DFT results

Compound  System  Theory  Remark  Removal energy (at the easiest site found, with any ligands taken from the surface) [eV]
OH-terminated amorphous Al2O3 (restructured, HF uptake of 3.6 molecules nm⁻²)  removal of one surface atom as H2O(g), 1.11 nm² slab cell  r2SCAN+rVV10  not checked against measurements; a rebuilt layer, which a real surface needn't reach; an upper bound; one patch of a glass that a learned potential made  1.32
Ge(111):Cl (1 ML Cl on the top Ge atoms) after adsorption of 0.8 O per nm²  removal of one surface atom as GeO(g), 1.25 nm² slab cell  RPBE//r2SCAN+rVV10  not checked against measurements; a rebuilt layer, which a real surface needn't reach; an upper bound  1.74
TaN(100) slab (cubic polymorph), initially bare, with F surface coverage of 15.6 atoms per square nanometre  removal of one surface atom as NF3(g), 0.77 nm² slab cell  RPBE//r2SCAN+rVV10  not checked against measurements; a rebuilt layer, which a real surface needn't reach; an upper bound; its electronic state is in doubt; r2SCAN+rVV10's magnetism here may be an artefact; the slab may be too thin; the starting surface has a lower form  13.77
O-covered Au(111) at a coverage of 10.3 O atoms/nm², starting from the clean surface  removal of one surface atom as AuO(g), 0.87 nm² slab cell  RPBE//r2SCAN+rVV10  not checked against measurements; a rebuilt layer, which a real surface needn't reach; an upper bound  3.31